Computed values

1. AgScSnTe3 [P21/m]: r2SCAN+rVV10 CBM effective mass 0.44 m_e